At the DFT-r2SCAN level, Li2GeO3 in C2/m shows a bulk modulus K of 127 GPa.